Q: What does r²SCAN give for the 193Ir Mössbauer spectrum of Ce2FeIr3Si4 in P-4m2, No. 115?
A: The average Mössbauer isomer shift (IS) referenced to iridium metal is 0.21 mm/s.

Task: estimate the r²SCAN result for the 193Ir Mössbauer spectrum of La7Ir4Pd in Cm, No. 8.
Answer: average Mössbauer isomer shift (IS) referenced to iridium metal 3.17 mm/s

Task: estimate the r²SCAN result for the 193Ir Mössbauer spectrum of LaIrSb in P-62m.
Answer: average Mössbauer isomer shift (IS) referenced to iridium metal 0.01 mm/s

Q: What does r²SCAN give for the 193Ir Mössbauer spectrum of Sr2ScIr4Ge3 in P-4m2, No. 115?
A: The average Mössbauer isomer shift (IS) referenced to iridium metal is 0.39 mm/s.